Calculated properties

Within r²SCAN on r²SCAN+rVV10 geometries, a surface N atom (bonded to H and 2 Si; 0.1 Å below the adsorbate-free surface's top heavy atom) beside reacted HBr (split into Br (on Si) and H (on N)) on pristine β-Si3N4(10-10) (surface coverage 0.76 nm⁻²) (remark: other products may be lower) is found to have a Bader charge on N in the ground state of -1.98 e and a QTAIM charge of N in the presence of the core hole, including the hole's charge of -1.57 e. Within PW6B95-D3(BJ)//ωB97X-D3(BJ), the gas-phase oxidative addition RhCl(CO) + Cl2 → RhCl3(CO) (remark: the same calculation in ωB97M-V missed its lab check on activation energies; DFT didn't confirm the whole path; spin-contaminated; a lower saddle may exist; part of the path wasn't followed, so the barrier may be higher) is found to have a 298 K enthalpy of the transition structure on the singlet PES relative to infinitely separated reactants of -66.8 kJ mol⁻¹. a free-standing (111) film of 6 cation layers cut from monoclinic (P21/c) Hf0.5Zr0.5O2 (Hf and Zr in alternate planes, bare, doped with 2 La for Hf and 1 O vacancy per 49 Å² cell, dopants in the middle layers) was studied in PBEsol on r²SCAN+rVV10 geometries (remark: not checked against measurements), where its dopant solution energy (source: hexagonal La2O3, sink: monoclinic HfO2) equals 0.780 eV per La and its absolute change in vacuum-level offset upon doping equals 0.47 eV. 4H-SiC (P63mc) doped with manganese to 3.0×10²¹ cm⁻³ (6.25% of the silicon sites) (uncharged dopants in a regular array, each on a quasi-cubic site next to 4 carbon atoms, r2SCAN lattice as before doping, 3m symmetry at the dopant, SOC ignored) was studied in r²SCAN (remark: not checked against measurements; another form is close in energy, and other methods may prefer it; the conduction band edge is ill-defined), where its shift on doping of the fourth-lowest level into which the conduction band edge splits (minority spin) equals 0.197 eV, its spectral weight of the fourth-lowest level into which the conduction band edge splits (minority spin) equals 18 %, its shift on doping of the fifth-lowest level into which the conduction band edge splits (minority spin) equals 1.088 eV and its spectral weight of the fifth-lowest level into which the conduction band edge splits (minority spin) equals 8 %. Within TASK, C at an interstitial site near the interface between (0001)-oriented 4H-SiC and its Al2O3 overlayer (Al2O3/4H-SiC interface #1 (Si-face, (0001)), 1.1 Å on the amorphous Al2O3 side, neighbours 1 Al + 2 O for q = +2 and 3 Al + 1 O for q = -2) (remark: one site in one model; a metastable level in HSE06; includes a wider rearrangement of the stack; its depth differs with its charge; the same calculation in HSE06 missed its lab check) is found to have an ε(0/-1) − E_VBM, 4H-SiC of 2.59 eV. Within r²SCAN molecular dynamics, one impact of a neutral 25 eV He atom on bare W(100) surface (projectile launched perpendicular to the surface, aimed to miss one top-layer tungsten atom by 1.81 Å and another by 1.89 Å, 0 K target, depths taken from the highest host atom, negative above it) (remark: one trajectory, not a mean) is found to have a depth z of the projectile 0.4 fs into the simulation of -3.02 Å, a depth z of the projectile 2.3 fs into the simulation of -2.37 Å, a depth z of the projectile 4.1 fs into the simulation of -1.72 Å, a depth z of the projectile 6 fs into the simulation of -1.07 Å, a depth z of the projectile 8 fs into the simulation of -0.42 Å and a depth z of the projectile 10 fs into the simulation of 0.22 Å. Within PBE0-D3(BJ)/SMD//B3LYP-D4 with no outer waters, the solution-phase equilibrium C9H6NO⁻ + [Cu(H2O)6]²⁺ ⇌ [Cu(C9H6NO)(H2O)4]⁺ + 2 H2O (solvent: water) (ligand, in any protonation state: 8-hydroxyquinolinate) (remark: the same calculation in ωB97M-V/SMD missed its lab check; the method's mean absolute error on like measurements is 10.0 log units) is found to have a log₁₀ K_bind (25 °C) of 23.5. Within HSE06, the Mn–Li complex (Mn(Ga)–Li(Ga)) in wurtzite gallium nitride (charge -2, spin 2, about Cs symmetry, nucleus: Ga with 4 N at 1.92 to 1.96 Å, 3.2 Å from the atom with the most spin, mean of 2 alike) (remark: the isotropic part lacks core polarization) is found to have a smallest-magnitude principal value of the ⁶⁹Ga hyperfine tensor of 9.56 MHz, a middle principal value of A(⁶⁹Ga) by magnitude of 10.6 MHz and a largest-magnitude principal value of the ⁶⁹Ga hyperfine tensor of 12.4 MHz.